In4P2AsSb (Cm), Se substituting for As (site 2 of 2), 1 in 4
functional: AM05
remark: doubtful: it includes the strain energy of another functional's geometry
substitution energy E_sub: -0.14 eV

Co2PtY5 (#69), Zn replacing Co, 1 in 8
functional: r²SCAN
remark: doubtful: it includes the strain energy of another functional's geometry
substitution energy E_sub: -0.16 eV

CrNi5 (#189), Mn replacing Ni (next to 3 Cr and 9 Ni), 1 in 30
functional: r²SCAN
substitution energy E_sub: -0.02 eV

BaFSbSe2 (#14), Rb replacing Ba, 1 in 8
functional: r2SCAN+D3(BJ)
substitution energy E_sub: 4.07 eV

C2GeSi2Sn (#186), Sb replacing Sn, 1 in 8
functional: HSE06
substitution energy E_sub: 1.88 eV

AlB2-type magnesium diboride (#191), Re replacing Mg, 1 in 24
functional: SevenNet-l3i5 (machine-learned potential)
substitution energy E_sub: -1.31 eV

L12 Pd3Sn (#221), Mn replacing Sn, 1 in 8
functional: SOGGA
substitution energy E_sub: 1.77 eV

Ge2Si3Sn (#8), Bi replacing Sn (next to 4 Ge), 1 in 6
functional: rVV10
remark: doubtful: it includes the strain energy of another functional's geometry
substitution energy E_sub: 0.85 eV

fluorite-type PtSn2, Sb replacing Sn, 1 in 16
functional: PBEsol
substitution energy E_sub: 0.46 eV

AlN (F-43m), Pd substituting for Al, 1 in 27
functional: vdW-DF-cx
remark: doubtful: it includes the strain energy of another functional's geometry
substitution energy E_sub: 6.88 eV

vacancy-ordered double perovskite cesium hexabromotellurate(IV), O replacing Br, 1 in 24
functional: SevenNet-0+D3(BJ) (machine-learned potential)
substitution energy E_sub: 0.59 eV

As2BaO8Zr (#147), Sb replacing As, 1 in 6
functional: HSE06
remark: doubtful: it includes the strain energy of another functional's geometry
substitution energy E_sub: 1.24 eV

WCrMn4 (F-43m), Ni substituting for Cr, 1 in 4
functional: PBEsol
substitution energy E_sub: 0.01 eV

Mg2Ta2Ir3 (R-3m), Ru substituting for Ir (11-fold site), 1 in 12
functional: PET-MAD-S 1.6 (machine-learned potential)
substitution energy E_sub: 0.77 eV

BiIn2Ti5 (#139), Cd replacing In, 1 in 8
functional: HSE06
substitution energy E_sub: 0.57 eV

BaMnP2Rh (#119), Co replacing Mn, 1 in 5
functional: MACE-MPA-0 (machine-learned potential)
substitution energy E_sub: 0.14 eV

Al2N4SnZn (#6), In replacing Sn, 1 in 4
functional: LDA
remark: doubtful: it includes the strain energy of another functional's geometry
substitution energy E_sub: 1.10 eV

GeLa2Rh3 (#166), As replacing Ge, 1 in 4
functional: PBEsol
substitution energy E_sub: -0.11 eV

ScPd5Te (P4/mmm), Cl substituting for Te, 1 in 4
functional: r2SCAN+SOC
remark: doubtful: it includes the strain energy of another functional's geometry
substitution energy E_sub: 0.97 eV

CaSnF6 (Fm-3m), Si substituting for Sn, 1 in 4
functional: BEEF-vdW
remark: doubtful: it includes the strain energy of another functional's geometry
substitution energy E_sub: -2.86 eV

ClSSc (#59), Sn replacing Sc, 1 in 8
functional: MS-B86bl
remark: doubtful: it includes the strain energy of another functional's geometry
substitution energy E_sub: 4.98 eV

I4O3W2 (#2), Te replacing I (site 3 of 3), 1 in 16
functional: r2SCAN+rVV10
substitution energy E_sub: 1.09 eV

CuAu-ordered copper indium disulfide, Bi replacing Cu, 1 in 8
functional: optB88-vdW
remark: doubtful: it includes the strain energy of another functional's geometry
substitution energy E_sub: 2.15 eV

Sr3SbO6 (R-3), Ta substituting for Sr (site 1 of 2), 1 in 12
functional: PBEsol
substitution energy E_sub: -7.38 eV